First-principles data

According to DFT-HSE06, C in an interstitial position (C_i) in cubic ordered InAs0.25P0.75 (P-43m, cubic) (an ordered alloy) has a minimum C–P interatomic distance in charge state +2 of 1.59 Å, a minimum C–P interatomic distance in charge state +1 of 1.64 Å and a minimum C–P interatomic distance in charge state 0 of 1.69 Å.

At the DFT-r2SCAN level, C in an interstitial position (C_i) in GaP shows a minimum C–P interatomic distance in charge state +1 of 1.75 Å, a minimum C–P interatomic distance in charge state -1 of 1.75 Å and a minimum C–P interatomic distance in charge state -2 of 1.79 Å.